First-principles data

[SevenNet-l3i5 (machine-learned potential)] Ba4Mg2P3Cl3 [C2/m] (remark: without LO-TO splitting): highest-frequency Γ mode without LO–TO splitting = 436 cm⁻¹
[DFT (LDA)] HgGaSSe [R3m]: average volume per atom = 22.7 Å3/atom
[DFT-PBE] Sc2Si2O7 [C2/m], lattice fixed to that of In2Si2O7 (remark: doubtful): mh* (harmonic average over directions) = 2.165 m0
[HSE06@PBE] ordered ZnS0.5Te0.5 [R3m], (0001) plane strained biaxially by -1.6%: calculated Eg = 1.09 eV [observed: unstrained ZnS0.5Te0.5 (alloy): band gap = 2.36 eV]
[PET-OMAD-S (machine-learned potential)] TlBi [Pm-3m], pressure: 1.5 GPa: average volume per atom = 28.5 Å3/atom
[DFT (LDA)] Sc2CuO4 [R3m] (remark: doubtful: it includes the strain energy of another functional's geometry): ΔHf = -2.99 eV atom⁻¹
[revPBE] YSeH [P-6m2]: mh* (harmonic average over directions) = 0.226 m0
[DFT (LDA)] Mg8S4Se3Te [P3m1], +2.25% biaxial strain in the (0001) plane, other dimensions held: effective mass of electrons = 0.19 m0
[DFT-PBE] BaSi2 [P6/mmm], at 0.5 GPa: DOS within ~0.2 eV of EF = 0.621 states/eV per atom
[SevenNet-0 (machine-learned potential)] Hf4Ni7Ge6 [Im-3m], (001) plane strained biaxially by +4.5%: strain energy per atom = 34.68 meV atom⁻¹, mean in-plane stress σ∥ (positive = tensile) = 8.106 GPa
[DFT (LDA)] WTa5N6 [C2/m] (remark: doubtful: it includes the strain energy of another functional's geometry): ΔHf = -1.23 eV atom⁻¹
[DFT-PBEsol] NbTe2, ultrathin sheet, lattice fixed to that of VTe2: DOS within ~0.2 eV of EF = 0.736 states/eV per atom